We ran r²SCANh on rhombohedral BiFeO$_3$ and found that its formation energy per atom is -1.53 eV per atom.
When the Mo$_2$P(100) surface in P2$_1$/m is calculated with DFT (r2SCAN), the work function is 4.59 eV.